First-principles data

hexagonal close-packed Ni, (0001) surface plane, 10.2 Å film
functional: MEAM (force field)
surface energy per unit area: 1.60 J m-2
expt.: Ni (Fm-3m): mean surface energy 2.28 J/m² (solid-vapor surface)

GaAl2N3 (Cmc21), (100) surface, 9.4 Å film
functional: RPBE
remark: doubtful: it includes the strain energy of another functional's geometry
surface energy per unit area: 2.27 J m-2

Ga2Ta3 (P4/mbm), (100) surface, 3.4 Å film
functional: PBEsol
surface energy per unit area: 2.78 J m-2

Fe$_{2}$PtNi (Pmmm), (110) surface plane, 6.3 Å film
functional: PET-OMat-S (machine-learned potential)
surface energy per unit area: 1.90 J m-2

ordered Cd$_{0.5}$Zn$_{0.5}$Te (Cm), (010) surface plane, 8.8 Å film
functional: MACE-MPA-0+D3(BJ) (machine-learned potential)
surface energy per unit area: 0.35 J m-2

TaW$_{2}$Si$_{6}$ (Fmmm), (001) surface plane, 20.7 Å film
functional: optB86b-vdW
remark: doubtful: it includes the strain energy of another functional's geometry
surface energy per unit area: 2.58 J m-2

Ag$_{2}$S (P4$_{3}$2$_{1}$2), (100) surface plane, 4.5 Å film
functional: PET-MAD-S 1.6 (machine-learned potential)
surface energy per unit area: 0.40 J m-2

ordered Sc$_{0.25}$In$_{0.25}$Al$_{0.5}$N (P3m1), (11$\bar{2}$0) surface plane, 6.6 Å film
functional: LDA
remark: doubtful: it includes the strain energy of another functional's geometry
surface energy per unit area: 1.71 J m-2

Ni$_{2}$InSb (Pmn2$_{1}$), (100) surface plane, 7.7 Å film
functional: LDA
remark: doubtful: it includes the strain energy of another functional's geometry
surface energy per unit area: 1.36 J m-2

InGa$_{2}$As$_{3}$ (P3m1), (11$\bar{2}$0) surface plane, 4.1 Å film
functional: PBEsol
surface energy per unit area: 0.50 J m-2

TiWNi$_{2}$ (P4/mmm), (110) surface plane, 7.5 Å film
functional: PBEsol
surface energy per unit area: 2.63 J m-2

BaSi (Cmcm), (001) surface, 4.1 Å film
functional: PBE+D3(BJ)
remark: doubtful: it includes the strain energy of another functional's geometry
surface energy per unit area: 0.69 J m-2

Ni2Ge (Pnma), (010) surface, 7.7 Å film
functional: PET-OMat-S (machine-learned potential)
surface energy per unit area: 1.57 J m-2

TiWSi$_{4}$ (F222), (110) surface plane, 4.0 Å film
functional: MACE-MPA-0 (machine-learned potential)
surface energy per unit area: 2.23 J m-2

Na2Zn2S3 (P21/c), (010) surface, 7.1 Å film
functional: PBE
remark: doubtful: it includes the strain energy of another functional's geometry
surface energy per unit area: 0.32 J m-2

CoPt$_{2}$Ni (Pmmm), (110) surface plane, 8.6 Å film
functional: LDA (VWN)
remark: doubtful: it includes the strain energy of another functional's geometry
surface energy per unit area: 2.24 J m-2

SiO$_{2}$ (I$\bar{4}$), (110) surface plane, 18.8 Å film
functional: BKS (force field)
remark: doubtful
surface energy per unit area: 2.47 J m-2
expt.: SiO2 (phase not stated): mean surface energy 0.287 J/m² (surface free energy in vacuo)

ordered PtGe$_{0.5}$Si$_{0.5}$ (P2$_{1}$/m), (010) surface plane, 3.6 Å film
functional: PBE
remark: doubtful: it includes the strain energy of another functional's geometry
surface energy per unit area: 0.87 J m-2

orthorhombic-I HfO2 (Pbca), (001) surface, 15.1 Å film
functional: vdW-DF-C09
remark: doubtful: it includes the strain energy of another functional's geometry
surface energy per unit area: 2.11 J m-2

Nb$_{2}$O$_{5}$ (Pmmn), (010) surface plane, 19.3 Å film
functional: PET-OMat-S (machine-learned potential)
surface energy per unit area: 0.59 J m-2

WGe$_{2}$ (I4/mmm), (110) surface plane, 11.7 Å film
functional: PET-MAD-S 1.6 (machine-learned potential)
surface energy per unit area: 1.50 J m-2

α-MoB, (110) surface plane, 5.5 Å film
functional: r2SCAN
remark: doubtful: it includes the strain energy of another functional's geometry
surface energy per unit area: 2.88 J m-2

WSiC$_{2}$ (R3m), (11$\bar{2}$0) surface plane, 7.7 Å film
functional: PBEsol
surface energy per unit area: 2.19 J m-2

C40 VSi$_{2}$ (P6$_{2}$22), (0001) surface plane, 8.4 Å film
functional: LDA
remark: doubtful: it includes the strain energy of another functional's geometry
surface energy per unit area: 2.54 J m-2